RPBE ΔSCF on r2SCAN+rVV10 geometries run on pristine CoSi₂(111) terminated by a complete Si–Co–Si triple layer, Cl atom (in Cl3Ge; bonded to Ge; one of 2 alike) of reacted GeCl4 (split into Cl3Ge (on Co and Si) and Cl (on Co and Si)), surface concentration Γ = 0.91 nm⁻² (remark: its lab check passed, but had no case like this; other products may be lower) finished: Cl 2p3/2 XPS peak position on a Fermi-referenced binding-energy scale calibrated with one measured line = 198.51 eV
PBE0-D3(BJ)//ωB97X-D3(BJ) run on the gas-phase dissociative electron attachment e⁻ + SeOF3 → SeOF2⁻ + F (remark: not checked against measurements) finished: 0 K thermochemical threshold energy = -1.09 eV
optB88-vdW//rev-vdW-DF2 run on elementary step CHNH* → HCN* + H* on the Si-terminated (210) surface of TiSi (cell with b < c < a) (remark: not checked against measurements) finished: ΔE_rxn (species adsorbed separately) = 0.10 eV
harmonic transition-state theory on rev-vdW-DF2 run on reaction SiH3SiH2* → SiH3* + SiH2* on Si/Ti-terminated C54-TiSi2(131) (axes a < b < c) (remark: this method missed its lab check on barriers; an adsorbate has partly split) finished: lg(k_fwd/s⁻¹) at 200 °C = 12.1, lg(k_fwd/s⁻¹) at 300 °C = 12.2, lg(k_fwd/s⁻¹) at 400 °C = 12.3